Computed values

r2SCAN predicts that rhombohedral double perovskite Ba₂BiTaO₆ has an electron effective mass of 0.56 mₑ.
r2SCAN predicts that FePd₄CuGa₂ intermetallic (space group No. 123) has a calculated band-gap energy of 0.00 eV.
r2SCAN+rVV10 gives TiP₂Se₆ (space group No. 146) a Bader volume averaged over Ti sites of 10.0 Å3, a Bader volume averaged over P sites of 15.0 Å3 and a Bader volume averaged over Se sites of 31.9 Å3.
r2SCAN+rVV10 gives NaHgCl₃ (sodium mercury chloride) (space group No. 62) a number of 5d electrons per mercury atom in filled states of 9.9, an occupied Hg 5d band centre relative to the VBM of -5.21 eV, a number of 3p electrons per chlorine atom in filled states of 5.6 and an occupied Cl 3p band centre relative to the VBM of -1.41 eV.
r2SCAN gives CaSc₄O₆ (calcium scandium oxide) (space group No. 63) an average Bader charge of Ca of 1.56 e, an average Bader charge of Sc of 1.84 e and an average Bader charge of O of -1.49 e.
r2SCAN predicts that RbNa₂B₆O₁₀Cl (space group No. 19) has a mh* along c of 6.5 mₑ, an effective hole mass parallel to b of 6.9 mₑ and an effective mass of holes in the a direction of 20 mₑ.
r2SCAN gives Ca₂Ag₃InGa₄ intermetallic (space group No. 115) an unscreened plasma frequency of 5.73 eV, a root mean square (RMS) electron velocity on the Fermi surface of 8.27 ×10⁵ m/s, a ρ0 × λ of 12.7 ×10⁻¹⁶ Ω m², a lowest plasma frequency ωp of 4.97 eV, a ħω_p (max) of 6.08 eV and a product of resistivity and electron mean free path along the most favourable axis of 11.0 ×10⁻¹⁶ Ω m².
r2SCAN+rVV10 predicts that W2MoTe2S4 (space group P3m1) has a calculated band-gap energy of 0.06 eV.
r2SCAN predicts that LiAlOS (space group No. 26) has a formation energy from the elements of -2.18 eV/atom.
r2SCAN+rVV10 shifted to the HSE06 gap gives AlGeSe (space group No. 166) a static refractive index n(0) of 2.83, a high-frequency dielectric constant ε∞ of 8.02, an index of refraction at 589 nm of 3.16, a long-wavelength birefringence of 0.105, a birefringence (λ = 589 nm) of 0.094 and a direct-transition absorption onset at α = 1 × 10⁴ cm⁻¹ of 1.86 eV.
r2SCAN predicts that AgS3Br (space group P-1) has a bandgap (r2SCAN, SOC not included) of 1.72 eV.
r2SCAN gives armstrongite (CaZrSi₆O₁₅·2H₂O) a nearest-neighbour H–O distance of 0.97 Å, a nearest-neighbour Si–O distance of 1.58 Å, a nearest-neighbour Zr–O distance of 2.04 Å and a nearest-neighbour Ca–O distance of 2.34 Å.